Simulation summary

Crystal, Space group, Case, Theory, Result
ordered AlGaTe₀.₅S₀.₅Se₂, No. 6, -, TASK, me* 0.23 m0
ZnCdO4, P21/c, -, DFT (PBEsol), aggregate compressional wave velocity VP 5.745 km s⁻¹; transverse sound velocity vt of the polycrystalline aggregate 2.828 km s⁻¹; θD^el 426.2 K
CdPbS₄Sr₂, No. 10, -, DFT (PBEsol), harmonic mean of the directional hole effective masses 0.520 m0; G_Hill 28.00 GPa; E_Hill 72.69 GPa; Hill-averaged Poisson ratio 0.298; aggregate compressional wave velocity VP 4.312 km s⁻¹
CuLuO₂, No. 194, "-1.5% biaxial strain in the (10-10) plane, other dimensions held", HSE06 hybrid DFT, computed minimum direct band gap 4.072 eV
Mg2HgN2, I4/mmm, -, DFT-LDA, density of electronic states g(E) within roughly 0.2 eV on either side of the Fermi level 0.221 states/eV per atom
AuBr₆Cs, No. 148, -, PBEsol+D3(BJ), computed minimum direct band gap 0.547 eV
ordered GeS₀.₅SeTe₀.₅, No. 156, -, optB86b-vdW, volume per atom 23.4 Å^3/atom
CuNb₂OS₅, No. 1, +3% uniaxial strain along [010], DFT (PBEsol), computed VBM–CBM gap 0.00 eV